Calculated properties

Task: estimate the r2SCAN+rVV10 result for the (012) surface of K4Pd2PoSe2S (Pmm2) (remark: may be polar).
Answer: surface energy 0.46 J/m²

Task: estimate the DFT-r2SCAN result for a (210) slab of CsCl-type NiIn (nonmagnetic calculation).
Answer: surface energy 1.27 J/m²

Task: estimate the DFT-r2SCAN result for a (101) slab of Tb4Ga2O9 (P2_1/c).
Answer: surface energy 0.94 J/m²

Task: estimate the DFT-r2SCAN result for a (100) slab of ordered Hf0.5Ti0.5Nb2O4N2 (P2_1).
Answer: surface energy 1.31 J/m²

Task: estimate the DFT-r2SCAN result for a (10-14) slab of hexagonal barium titanate.
Answer: surface energy 1.16 J/m²

Q: What does DFT-r2SCAN give for a (111) slab of germanium ditelluride (GeTe2) (Fdd2)?
A: The surface energy is 0.10 J/m².

Q: What does DFT-PBEsol give for the (10-11) surface of Hf4GaSnC2 (P-6m2)?
A: The surface energy is 2.15 J/m².

Q: What does r2SCAN+rVV10 give for a (001) slab of technetium tribromide (TcBr3) (Pmmn)?
A: The surface energy is 0.15 J/m².

Q: What does r2SCAN+rVV10 give for a (201) slab of gallium antimonide (GaSb) (Pbam)?
A: The surface energy is 0.61 J/m².

Q: What does r2SCAN+rVV10 give for a (101) slab of Mg2Pd2GeTe (P-4m2)?
A: The surface energy is 0.98 J/m².

Q: What does DFT-r2SCAN give for the (111) surface of Ru3Ge4As3 (Im-3m)?
A: The surface energy is 1.22 J/m².

Q: What does r2SCAN+rVV10 give for a (-111) slab of (C2H6)(CH4)(HCl)2(PBrF2) (P1) (remark: perhaps lowered by a distortion)?
A: The surface energy is 0.10 J/m².

Task: estimate the r2SCAN+rVV10 result for a (010) slab of Ba2Ge2Te5 (Pna2_1).
Answer: surface energy 0.46 J/m²

Q: What does DFT-r2SCAN give for a (121) slab of PdPtSe2 (P4_2/m)?
A: The surface energy is 0.77 J/m².

Task: estimate the DFT-r2SCAN result for the (010) surface of CsMgZnBiSe (C2221).
Answer: surface energy 0.23 J/m²

Q: What does DFT-r2SCAN give for a (11-23) slab of Nd3Th4N7 (R3)?
A: The surface energy is 1.44 J/m².